DFT results

Within r2SCAN, an O atom (bonded to 1 In, 1 Ga and 1 Zn; 2.74 Å from the defect) at an O vacancy with one H 3.5 Å away (charge -1; as H on metal; the missing O was bonded to 1 Ga and 3 Zn; the metals nearest to the vacant site are Zn at 1.5 Å, Ga at 1.7 Å, Zn at 2.0 Å, In at 3.3 Å and Ga at 3.5 Å) in In-Ga-Zn oxide (amorphous, 3:2:1 metal atomic ratio) (remark: not checked against measurements; a learned potential made the glass; metals trap two of the electrons, and in HSE06 such forms are almost never as stable as charge +1; without the cell's charged background, about 0.2 eV higher per unit of positive charge; with the core hole its sign may differ) is found to have an O 1s XPS binding energy shift (initial-state approximation) referenced to the mean of all O sites in the defect-free film of -0.25 eV and an initial-state ΔBE(O 1s) vs. the same atom without the defect of -0.15 eV. An O atom (bonded to 1 In and 2 Ga; 3.85 Å from the defect) at an O vacancy holding one H (charge -1; as H on metal; the missing O was bonded to 4 In; nearest metals In at 2.1 Å, In at 2.2 Å, In at 2.3 Å, In at 2.4 Å and Ga at 2.7 Å) in In-Ga-O in the amorphous phase (In:Ga at. ratio 2:1) was studied in r2SCAN (remark: not checked against measurements; a learned potential made the glass; it may ionize in a larger cell; metals trap two of the electrons, and in HSE06 such forms are almost never as stable as charge +1; without the cell's charged background, about 0.2 eV higher per unit of positive charge; with the core hole its sign may differ), where its O 1s XPS binding energy shift (initial-state approximation) referenced to the mean of all O sites in the defect-free film equals -0.28 eV and its initial-state ΔBE(O 1s) vs. the same atom without the defect equals -0.04 eV. An O atom (bonded to 1 Ga and 3 Zn; 3.56 Å from the defect) at an O vacancy (charge 0; the missing O was bonded to 1 Ga and 3 Zn; nearest metals Ga at 1.4 Å, Zn at 1.7 Å, Zn at 2.0 Å, Zn at 2.3 Å and Zn at 3.4 Å) in amorphous Ga-Zn oxide (Ga:Zn = 1:5) was studied in r2SCAN (remark: not checked against measurements; a learned potential made the glass; with the core hole its sign may differ), where its O 1s XPS binding energy shift (initial-state approximation) referenced to the mean of all O sites in the defect-free film equals -0.02 eV and its initial-state ΔBE(O 1s) vs. the same atom without the defect equals -0.15 eV. Within r2SCAN, an O atom (bonded to 3 In; to 4 In without the defect; 2.56 Å from the defect) at an O vacancy holding two H (charge 0; as two H on metals; the missing O was bonded to 1 In and 2 Ga; nearest metals In at 1.9 Å, Ga at 2.0 Å, Ga at 2.5 Å, Ga at 3.2 Å and Ga at 3.6 Å) in In-Ga-Zn oxide (amorphous, 2:3:1 metal atomic ratio) (remark: not checked against measurements; a learned potential made the glass; includes a lasting rearrangement of the glass; with the core hole its sign may differ) is found to have an O 1s XPS binding energy shift (initial-state approximation) referenced to the mean of all O sites in the defect-free film of -0.42 eV and an initial-state ΔBE(O 1s) vs. the same atom without the defect of -0.48 eV. An O atom (bonded to 1 In, 1 Ga and 1 Zn; 3.16 Å from the defect) at an O vacancy holding one H (charge -1; as H on metal; the missing O was bonded to 2 In, 1 Ga and 1 Zn; nearest metals In at 1.7 Å, Ga at 1.8 Å, Zn at 2.3 Å, In at 2.5 Å and Zn at 3.8 Å) in In-Ga-Zn oxide (amorphous, 4:1:1 metal atomic ratio) was studied in r2SCAN (remark: not checked against measurements; a learned potential made the glass; metals trap two of the electrons, and in HSE06 such forms are almost never as stable as charge +1; without the cell's charged background, about 0.2 eV higher per unit of positive charge; with the core hole its sign may differ), where its O 1s XPS binding energy shift (initial-state approximation) referenced to the mean of all O sites in the defect-free film equals 0.17 eV and its initial-state ΔBE(O 1s) vs. the same atom without the defect equals 0.07 eV. Within r2SCAN, an O atom (bonded to 3 In and 1 Ga; to 2 In and 1 Ga without the defect; 2.48 Å from the defect) at an O vacancy with one H 2.2 Å away (charge -1; as H on metal; the missing O was bonded to 2 Ga and 1 Zn; the metals nearest to the vacant site are Ga at 1.6 Å, Ga at 1.6 Å, Zn at 2.1 Å, Ga at 3.2 Å and Zn at 3.4 Å) in amorphous InGaZnO₄ cooled from the melt at 3 K/ps (remark: not checked against measurements; a learned potential made the glass; metals trap two of the electrons, and in HSE06 such forms are almost never as stable as charge +1; without the cell's charged background, about 0.2 eV higher per unit of positive charge; with the core hole its sign may differ) is found to have an O 1s XPS binding energy shift (initial-state approximation) referenced to the mean of all O sites in the defect-free film of 0.10 eV and an initial-state ΔBE(O 1s) vs. the same atom without the defect of 0.04 eV. An O atom (bonded to 4 Ga; 3.16 Å from the defect) at an O vacancy (charge 0; the missing O was bonded to 1 In and 2 Ga; nearest metals In at 1.3 Å, Ga at 1.6 Å, In at 3.5 Å, Ga at 3.5 Å and Ga at 3.5 Å) in amorphous In-Ga oxide (In:Ga = 1:1) was studied in r2SCAN (remark: not checked against measurements; a learned potential made the glass; includes a lasting rearrangement of the glass; with the core hole its sign may differ), where its O 1s XPS binding energy shift (initial-state approximation) referenced to the mean of all O sites in the defect-free film equals 0.20 eV and its initial-state ΔBE(O 1s) vs. the same atom without the defect equals -0.36 eV. Within r2SCAN, an O atom (bonded to 1 Ga and 3 Zn; 3.11 Å from the defect) at interstitial H (charge -1; as a hydroxyl; nearest metals Ga at 2.3 Å, Zn at 2.4 Å, Ga at 2.6 Å, Ga at 2.7 Å and Zn at 2.8 Å) in Ga-Zn-O in the amorphous phase (Ga:Zn at. ratio 1:2) (remark: not checked against measurements; a learned potential made the glass; it may ionize in a larger cell; metals trap two of the electrons, and in HSE06 such forms are almost never as stable as charge +1; without the cell's charged background, about 0.2 eV higher per unit of positive charge; with the core hole its sign may differ) is found to have an O 1s XPS binding energy shift (initial-state approximation) referenced to the mean of all O sites in the defect-free film of 0.25 eV and an initial-state ΔBE(O 1s) vs. the same atom without the defect of -0.21 eV. Within r2SCAN, an O atom (bonded to 1 In and 3 Zn; 3.49 Å from the defect) at an O vacancy (charge 0; the missing O was bonded to 2 In and 2 Zn; nearest metals In at 1.4 Å, Zn at 1.7 Å, In at 2.6 Å, Zn at 2.7 Å and Zn at 3.0 Å) in In-Zn-O in the amorphous phase (In:Zn at. ratio 1:1) (remark: not checked against measurements; a learned potential made the glass; it may ionize in a larger cell; with the core hole its sign may differ) is found to have an O 1s XPS binding energy shift (initial-state approximation) referenced to the mean of all O sites in the defect-free film of 0.09 eV and an initial-state ΔBE(O 1s) vs. the same atom without the defect of -0.18 eV. An O atom (bonded to 2 Ga and 1 Zn; 2.65 Å from the defect) at an O vacancy with one H 4.1 Å away (charge -1; as H on metal; the missing O was bonded to 2 Ga and 1 Zn; the metals nearest to the vacant site are Zn at 1.3 Å, Ga at 1.4 Å, Ga at 2.5 Å, Ga at 3.3 Å and Ga at 3.7 Å) in amorphous Ga-Zn oxide (Ga:Zn = 2:1) was studied in r2SCAN (remark: not checked against measurements; a learned potential made the glass; metals trap two of the electrons; includes a lasting rearrangement of the glass; without the cell's charged background, about 0.2 eV higher per unit of positive charge; with the core hole its sign may differ), where its O 1s XPS binding energy shift (initial-state approximation) referenced to the mean of all O sites in the defect-free film equals -0.16 eV and its initial-state ΔBE(O 1s) vs. the same atom without the defect equals -0.23 eV. An O atom (bonded to 3 In; 3.48 Å from the defect) at interstitial H (charge +1; as a hydroxyl; nearest metals In at 2.5 Å, In at 2.6 Å, In at 2.7 Å, In at 2.8 Å and Zn at 2.9 Å) in In-Zn-O in the amorphous phase (In:Zn at. ratio 5:1) was studied in r2SCAN (remark: not checked against measurements; a learned potential made the glass; without the cell's charged background, about 0.2 eV higher per unit of positive charge; with the core hole its sign may differ), where its O 1s XPS binding energy shift (initial-state approximation) referenced to the mean of all O sites in the defect-free film equals 0.21 eV and its initial-state ΔBE(O 1s) vs. the same atom without the defect equals 0.08 eV. Within r2SCAN, an O atom (bonded to 2 In and 1 Ga; 2.99 Å from the defect) at an O vacancy holding one H (charge -1; as H on metal; the missing O was bonded to 4 In; nearest metals In at 1.8 Å, In at 1.9 Å, In at 2.1 Å, In at 2.8 Å and Ga at 3.7 Å) in In-Ga-Zn oxide (amorphous, 5:1:3 metal atomic ratio) (remark: not checked against measurements; a learned potential made the glass; it may ionize in a larger cell; metals trap two of the electrons, and in HSE06 such forms are almost never as stable as charge +1; without the cell's charged background, about 0.2 eV higher per unit of positive charge; with the core hole its sign may differ) is found to have an O 1s XPS binding energy shift (initial-state approximation) referenced to the mean of all O sites in the defect-free film of -0.53 eV and an initial-state ΔBE(O 1s) vs. the same atom without the defect of -0.08 eV. An O atom (bonded to 4 In; 2.99 Å from the defect) at an O vacancy (charge +2; the missing O was bonded to 2 In and 2 Zn; nearest metals Zn at 2.1 Å, In at 2.2 Å, In at 2.6 Å, Zn at 2.8 Å and Zn at 3.1 Å) in In-Ga-Zn oxide (amorphous, 5:1:6 metal atomic ratio) was studied in r2SCAN (remark: not checked against measurements; a learned potential made the glass; without the cell's charged background, about 0.2 eV higher per unit of positive charge; with the core hole its sign may differ), where its O 1s XPS binding energy shift (initial-state approximation) referenced to the mean of all O sites in the defect-free film equals -0.01 eV and its initial-state ΔBE(O 1s) vs. the same atom without the defect equals 0.20 eV. Within r2SCAN, an O atom (bonded to 1 Ga and 2 Zn; 3.13 Å from the defect) at an O vacancy (charge +2; the missing O was bonded to 1 Ga and 3 Zn; nearest metals Zn at 2.0 Å, Zn at 2.0 Å, Ga at 2.2 Å, Zn at 2.8 Å and Ga at 3.0 Å) in In-Ga-Zn oxide (amorphous, 1:3:6 metal atomic ratio) (remark: not checked against measurements; a learned potential made the glass; includes a lasting rearrangement of the glass; without the cell's charged background, about 0.2 eV higher per unit of positive charge; with the core hole its sign may differ) is found to have an O 1s XPS binding energy shift (initial-state approximation) referenced to the mean of all O sites in the defect-free film of 0.04 eV and an initial-state ΔBE(O 1s) vs. the same atom without the defect of -0.09 eV. Within r2SCAN, an O atom (bonded to 2 Ga and 1 Zn; 2.31 Å from the defect) at interstitial H (charge -1; as a hydroxyl; nearest metals Ga at 2.3 Å, Ga at 2.3 Å, Zn at 3.0 Å, Ga at 3.0 Å and Ga at 3.1 Å) in Ga-Zn-O in the amorphous phase (Ga:Zn at. ratio 5:1) (remark: not checked against measurements; a learned potential made the glass; the structure isn't a minimum in HSE06; metals trap two of the electrons; without the cell's charged background, about 0.2 eV higher per unit of positive charge; with the core hole its sign may differ) is found to have an O 1s XPS binding energy shift (initial-state approximation) referenced to the mean of all O sites in the defect-free film of -0.77 eV and an initial-state ΔBE(O 1s) vs. the same atom without the defect of -0.54 eV. Within r2SCAN, an O atom (bonded to 3 Ga; 2.43 Å from the defect) at an O vacancy holding one H (charge -1; as H on metal; the missing O was bonded to 3 Ga; nearest metals Ga at 1.6 Å, Ga at 1.7 Å, Ga at 2.1 Å, Ga at 3.4 Å and Ga at 3.5 Å) in amorphous In-Ga-Zn oxide (In:Ga:Zn = 1:4:1) (remark: not checked against measurements; a learned potential made the glass; metals trap two of the electrons, and in HSE06 such forms are almost never as stable as charge +1; without the cell's charged background, about 0.2 eV higher per unit of positive charge; with the core hole its sign may differ) is found to have an O 1s XPS binding energy shift (initial-state approximation) referenced to the mean of all O sites in the defect-free film of 0.41 eV and an initial-state ΔBE(O 1s) vs. the same atom without the defect of 0.03 eV.